Calculated properties

rVV10 predicts that ordered ZrPtSe3.5Te0.5 [P3m1] (uniaxial ε_[1-100] = +1.5%, ε_⊥ = 0) has a lowest optical phonon at the zone centre (negative if imaginary) of 18.61 cm⁻¹.

PBEsol predicts that WGeSi [Cmmm] has a lowest optical phonon at the zone centre (negative if imaginary) of 127.8 cm⁻¹, an electron-phonon coupling constant λ of 0.117 and an electrons' mean free path at 300 K of 25.93 nm.

PET-OMat-S (machine-learned potential) predicts that CuAsS [P-3m1] (lattice parameters set to CuAsSe values) has a lowest optical phonon at the zone centre (negative if imaginary) of 55.48 cm⁻¹.

r2SCAN gives AlGaNAs [P3m1] a lowest optical phonon at the zone centre (negative if imaginary) of 54.38 cm⁻¹.